DFT results

| Formula | System | Method | Remark | Bond length O-Si [Å] | Bond length O-Al (to the adsorbate) [Å] |
|---|---|---|---|---|---|
| α-cristobalite SiO2(101) with 4.9 Q³ silanols/nm² | surface O atom (bonded to Si, and to Al of the adsorbate; 0.3 Å below the adsorbate-free surface's top heavy atom) beside the adsorbed product of the step O-AlMe(OiPr)* + O3 → O-Al(OiPr)(CH2-OOOH)* (earlier: AlMe2(OiPr) monomer binds at O-H and loses Me as CH4), coverage 0.61 × 10¹⁴ cm⁻² | r2SCAN+rVV10 | the product may have lower forms | 1.59 | 1.72 |